Computed values

compound	system	theory	remark	bond dissociation energy at 0 K [eV]
gas-phase dissociation Mo(allyl)3 → Mo(allyl)2 + allyl	-	ωB97M-V//ωB97X-D3(BJ)	not checked against measurements; a ground state's spin is unsure	2.69
gas-phase dissociation TaCl4(dmae) → TaCl3(dmae) + Cl	dmae: 2-dimethylaminoethoxo	B2GP-PLYP-D3(BJ)//ωB97X-D3(BJ)	not checked against measurements	4.04